DFT results

r2SCAN+rVV10 gives a metal-ferroelectric-metal stack of (111)-oriented Pca2_1 Hf0.5Zr0.5O2 and Rh(111) electrodes at zero bias (6 cation planes thick, ordered alloy, fcc Rh strained to fit the film, abrupt single-domain model, polarization counted from cubic fluorite, with 1/2 H added for each outermost cation at its top interface, polarized toward the top interface, at the interface that the polarization points toward) (remark: not checked against measurements) a density of atomic contacts across the interface between film-side Zr and electrode-side Rh of 15.5 per nm², a min. contact length (film Zr to electrode Rh) of 2.88 Å, an average Zr(film)–Rh(electrode) contact distance of 3.32 Å, a density of atomic contacts across the interface between film-side Hf and electrode-side Rh of 13.3 per nm², a min. contact length (film Hf to electrode Rh) of 2.92 Å and an average Hf(film)–Rh(electrode) contact distance of 3.28 Å.